BaSrZrSnO6 (space group F-43m)
functional: DFT-r2SCAN
formation energy per atom: -3.04 eV atom⁻¹

ZrTi3O8 (space group C222), +1.5% biaxial strain in the (010) plane
functional: LDA+U
atomic volume: 12.2 A^3/atom